When a surface O atom (bonded to Hf, and to Si of the adsorbate; accepting an H bond from O; level with the adsorbate-free surface's top heavy atom) beside the adsorbed product of the step O-H* + Si2Cl6 → O-Si(SiCl3)Cl2* + HCl (SiCl3 = trichlorosilyl) on hydroxylated (-111) surface of monoclinic HfO₂ with 2.3 terminal and 2.3 bridging OH groups per nm² (θ = 0.76 nm⁻²) is calculated with r2SCAN+rVV10 (remark: the product may have lower forms), the r(O-Hf) is 2.05 angstrom, the distance from surface O to the bonded Si atom of the adsorbate is 1.64 angstrom and the H···A contact length of the accepted hydrogen bond (D = O) is 1.93 angstrom.